HSE06 hybrid DFT predicts that the vacancy–H complex (V_Ga–H_i) in zinc-blende gallium monoarsenide (charge 0, spin 1, about Cs symmetry, nucleus: As with 3 Ga at 2.44 to 2.46 Å, with the most spin, mean of 2 alike) (remark: the ground state is unsure; the isotropic part lacks core polarization; in a test radical the isotropic part was over 25% off the all-electron value) has an isotropic ⁷⁵As hyperfine coupling a of 157 MHz and an axial ⁷⁵As hyperfine coupling b (A∥ = a + 2b) of 74.8 MHz.